Calculated properties

With r2SCAN, we obtain for Co at the Σ11 [1-10] symmetric tilt grain boundary with (113) boundary plane in fcc Rh (Rh-site substitution, solute areal density 2.78 nm⁻²) a shortest Co-Rh distance of 2.47 Å, a Bader charge of the Co solute of 0.48 e, an expansion normal to the boundary, relative to the clean one of -0.04 Å and a magnetic moment of the Co solute of 2.13 μB.